First-principles data

[DFT-r2SCAN] Nb2RuRh4Pt (space group I4/mmm, No. 139): density = 12.69 g/cm³, energy above competing phases = 22 meV/atom, cohesive energy = 6.37 eV/atom, states at Fermi level = 0.57 per eV per atom
[DFT-r2SCAN] CaCuP4O12 (space group C2/c, No. 15): density = 3.06 g/cm³, energy above competing phases = 12 meV/atom, cohesive energy = 5.31 eV/atom
[DFT-r2SCAN] Ta3CN (space group P3m1, No. 156): density = 15.03 g/cm³, cohesive energy = 8.09 eV/atom, states at Fermi level = 0.139 per eV per atom
[DFT-r2SCAN] TiMnCo4Ge2 (space group P4/mmm, No. 123): density = 8.46 g/cm³, energy above competing phases = 4 meV/atom, cohesive energy = 4.71 eV/atom, states at Fermi level = 0.27 per eV per atom